Simulation summary

According to r²SCAN, amorphous Ni60Nb40 with one Nb atom replaced by Na (averaged over sites) (remark: not checked against measurements; a learned potential made the glass; only 1 site gave a value; sites were chosen for an easy hop of the host's atom) has a binding energy to a neighbouring Nb vacancy (positive if they attract) of -0.06 eV and a barrier to hop into a neighbouring Nb vacancy of 0.19 eV.